Computed values

[RPBE//rev-vdW-DF2] reaction Sc(Me-amd)Cp2* → Sc(CH3NC(CH3)NCH2)Cp2* + H* on Al/Sc-terminated Al3Sc(111) precovered with 6.9 CH3 per nm², 2.03 nm² cell, Me-amd: N,N'-dimethylacetamidinate: energy of the transition state relative to the gas-phase reactant = 2.62 eV
[DFT-LDA] α-PbO₂-structured TiO₂ with 1 Ga_Ti and 1 Sb_Ti substitutions in 16 formula units, lowest-energy configuration found, zero stress (remark: the same calculation in r2SCAN+rVV10 missed its lab check; these methods wrongly put other TiO2 phases below rutile; the α-PbO2-type cell's phonons weren't tested): energy relative to the rutile phase = -17.3 meV per formula unit
[r2SCAN+rVV10] single Y atom on free-standing graphene with a six-atom vacancy (one ring removed) whose 6 edge atoms are each terminated by one F, at the first-order saddle point of the penetration path: distance from the sheet's mid-plane = 2.02 Å, Bader charge of Y = 1.61 e, shortest Y-F distance = 2.14 Å, shortest Y-C distance = 2.17 Å, deformation energy of the sheet = 2.21 eV
[harmonic transition-state theory on rev-vdW-DF2] CH₃OH* dissociation to CH₃* + OH* on Mo(110) with 2.3 acac/nm² preadsorbed, 1.75 nm² cell, acac: acetylacetonate (remark: this method missed its lab check on clean surfaces' barriers; the layer rearranges into a lower form than its reference; the layer has a lower arrangement that the search missed; the barrier may be too low, as DFT didn't follow the whole path): log10 of the backward rate constant in s⁻¹ (300 °C, per site at unit coverages) = -11.1
[harmonic transition-state theory on optB88-vdW//rev-vdW-DF2] the reaction CH3CH2CH2CH2* → CH3CH2CHCH2* + H* on Rh(100) (remark: the same calculation in rev-vdW-DF2 missed its lab check on barriers): log10 of the forward rate constant in s⁻¹ (200 °C) = 11.1, log10 of the forward rate constant in s⁻¹ (300 °C) = 11.4, log10 of the forward rate constant in s⁻¹ (400 °C) = 11.6, log10 of the backward rate constant in s⁻¹ (300 °C, per site at unit coverages) = 7.0
[r2SCAN+rVV10] Si(100)-(2×1), with one Br on each dimer atom, etch step (*Si)2SiBr2 + Br2(g) → (*Si)SiBr3 + *SiBr (Br2 breaking the Si-Si back bond; once the site has reacted with 1 Br2), 1.18 nm² cell (remark: includes the strain of a crowded layer; one ligand starts as a bridge to another atom; other bonds change too; the saddle covers only a later part of the step): zero-point correction to the activation barrier (from the adsorbed state) = -0.02 eV, zero-point correction to the transition-state energy (relative to the separated reactants) = 0.00 eV
[HISS] magnesia, gallium replacing magnesium (GaMg), spin magnetic moments of 1 and 0 μB in charge states 0 and -1, respectively (remark: one charge is never the lowest (negative U); such values missed their lab check): vertical photoionization energy (electron release from charge -1) = 3.21 eV, vertical emission energy if radiative (hole capture at charge -1) = 4.60 eV, vertical photoionization energy (hole release from charge 0) = 7.76 eV
[PBEsol ΔSCF on r2SCAN+rVV10 geometries] dimerized Ge(100) (2×1) with a monolayer of H, one on each dimer atom, Zr atom (in C6H18N3Zr; bonded to 3 N, and to Ge of the surface) of the adsorbed product of the step Ge-H* + Zr(NMe2)4 → Ge-Zr(NMe2)3* + HNMe2, adsorbed at an areal density of 0.78/nm² (remark: not checked against measurements; the product may have lower forms; less sure for a transition metal in a compound): core-level Zr 3d5/2 binding-energy shift (relative to Zr bonded to 4 N in gaseous Zr(NMe2)4) = -0.12 eV